DFT results

formula  space group  case  functional  net spin on all the B atoms [electrons]  net spin on all the C atoms [electrons]  net spin on all the N atoms [electrons]  net spin on all the Si atoms [electrons]
β-Si₃N₄  P6₃/m, hexagonal  B_{Si}-C_{N}, charge state -1, total spin 1/2, N site with CN = 3 (avg. N–Si 1.73 Å), point group ≈ Cs  DD-PBE0 on HSE06 geometries  0.00  0.74  0.20  0.06